Simulation summary

SnGa₂MgN₄ (space group I4̄2m, tetragonal) was studied in DD-r2SCANH with spin-orbit coupling, where its calculated bandgap energy equals 2.80 eV.
CsBO₂ (cesium metaborate) (space group R3̄c, rhombohedral) was studied in HSE06, where its calculated bandgap energy equals 5.51 eV.
Within r²SCAN, the (107) PtFe₈ surface (space group I4/mmm, tetragonal) is found to have a workfunction of 4.63 eV.
The (0001) surface of LiFe6Ge6 (space group P6/mmm) was studied in r²SCAN, where its surface energy γ equals 1.28 J/m^2.
Within r²SCAN, AgGaMo2O8 (space group C2/c) (species: H2O) is found to have an energy release (−ΔE) on reactive uptake of H₂O of 0.82 eV per molecule and a first-step H₂O uptake by mass of 2.2 %.
Pt₃Fe₁₃ (space group Amm2, orthorhombic) was studied in r²SCAN, where its total magnetic moment per atom equals 2.40 Bohr magnetons per atom.
Hf₃Ca₂O₈ (space group C2/m, monoclinic) was studied in HSE06, where its mean atomic volume equals 14.2 Å³/atom.
Within PBEsol+DMFT at 600 K, Mn₃SnP₄O₁₆ (space group Pm, monoclinic) is found to have a magnetic-ion contribution to the states at the poorer edge of the DMFT gap (0 if there is no gap or a wide band sets it) of 44 %.
Within r²SCAN, Sb₃O₄F (space group P2₁/c, monoclinic) is found to have a bulk elastic modulus of 24 GPa.
WHfN₂ (space group Pnma, orthorhombic) (u: 3.8, j: 0.53, double counting: following, bands: pbesol, kelvin: 600) was studied in PBEsol+DMFT at 600 K with U = 3.8 eV and J = 0.53 eV, paramagnetic, where its DMFT gap in the paramagnetic phase equals 0.0 eV, its DMFT quasiparticle mass enhancement m*/mb equals 1.06, its coefficient of the T-linear electronic heat capacity per formula unit in DMFT equals 2.6 mJ/(mol K²), its maximum single-axis long-lived local moment of the paramagnetic phase from DMFT equals 0.06 Bohr magnetons and its largest instantaneous local magnetic moment along one axis from DMFT equals 1.659 Bohr magnetons.
Within r²SCAN, Al₈Cr₄Th (space group I4/mmm, tetragonal) is found to have a crystallographic density Dx of 5.08 g/cm^3, a formation energy ΔEcp relative to the most competing phases of 6 meV per atom, an energy of cohesion of 4.02 eV per atom and a DOS at EF of 0.35 per eV per atom.
Cu₂LiAsS₄ (space group I4̄2m, tetragonal) was studied in HSE06, where its calculated bandgap energy equals 1.70 eV.
Within AFQMC on cohesion (with the RPA's size correction), CaZnF4 (space group I41/a) is found to have an atomisation energy per atom calculated with AFQMC of 4.503 eV per atom and a fraction of the cohesive energy due to electron correlation of 24 %.
In₄CdSb₄S (space group Imm2, orthorhombic) was studied in HSE06, where its calculated bandgap energy equals 0.30 eV.
Fe₃MnO₅ (space group Cmcm, orthorhombic) was studied in r2SCAN+U (remark: the magnetic order is undecided), where its total magnetic moment per atom equals 0.00 Bohr magnetons per atom.
zincblende indium nitride was studied in the RPA on formation and cohesion (on r2SCAN's orbitals) (remark: from fcc In), where its RPA energy of formation ΔEf equals -0.028 eV per atom. Measurements on InN (P63mc) find a formation enthalpy of -4.8 kcal/mol, or -0.104 eV/atom (298 K).